LAK on r2SCAN geometries predicts that an O atom (bonded to 1 In and 3 Zn; 3.34 Å from the defect) at interstitial H (charge -1; as a hydroxyl; nearest metals In at 2.6 Å, Zn at 2.7 Å, In at 2.7 Å, Ga at 3.0 Å and Ga at 3.1 Å) in InGaZnO4 in a low-density amorphous state at 4.75 g/cm³ (remark: such values missed their lab check; a learned potential made the glass; metals trap two of the electrons, and in HSE06 such forms are almost never as stable as charge +1) has an oxygen-17 quadrupolar coupling C_Q of 3.38 MHz.